Computed values

TaS3 (No. 63) by SG4 (remark: doubtful: it includes the strain energy of another functional's geometry) → formation energy -0.83 eV/atom
Ag4Ge (No. 125) by r²SCAN → formation energy 0.18 eV/atom
Ba2ZnO3 (No. 164) by GGA-PBEsol → formation energy -2.02 eV/atom
Rb2CsNbO4 (No. 40) by r²SCAN → formation energy -2.35 eV/atom
Zr2CoSi3 (No. 194) by SevenNet-0 (machine-learned potential) → formation energy -0.74 eV/atom
Zn2CrS4 (No. 40) by PET-OMat-S (machine-learned potential) (remark: doubtful: it includes the strain energy of another functional's geometry) → formation energy -0.41 eV/atom
MgLa2Li3Al4 (No. 115) by PET-OMAD-S (machine-learned potential) → formation energy -0.12 eV/atom
HfTiPtS6 (No. 8) by LDA (remark: doubtful: it includes the strain energy of another functional's geometry) → formation energy -1.17 eV/atom
Al5Sn2 (No. 12) by GGA-PBEsol → formation energy 0.12 eV/atom
HfSi3O8 (No. 12) by SevenNet-l3i5 (machine-learned potential) → formation energy -2.72 eV/atom
SrGeCl6 (No. 166) by SCAN (remark: doubtful: it includes the strain energy of another functional's geometry) → formation energy -1.57 eV/atom
Al4NAs2Sb (No. 160) by HSE06 (remark: doubtful: it includes the strain energy of another functional's geometry) → formation energy -0.35 eV/atom
RuTi3Ni4Ge4 (No. 156) by PET-OMat-S (machine-learned potential) → formation energy -0.31 eV/atom
Sc2SnGeSb2Te8 (No. 6) by rev-vdW-DF2 → formation energy -0.53 eV/atom
Ta2TiMo5 (No. 139) by WC (remark: doubtful: it includes the strain energy of another functional's geometry) → formation energy -0.15 eV/atom
MgRu4Ga3 (No. 166) by GGA-PBEsol → formation energy -0.21 eV/atom